Simulation summary

baddeleyite-type hafnia, Ti-Si pair (Ti_Hf–Si_Hf), charge state -1, total spin 1/2, approximate point group C1 | DD-PBE0 on HSE06 geometries | sum of Hf atomic spin populations: 0.02 electrons | sum of O atomic spin populations: 0.08 electrons | sum of Si atomic spin populations: 0.00 electrons | sum of Ti atomic spin populations: 0.90 electrons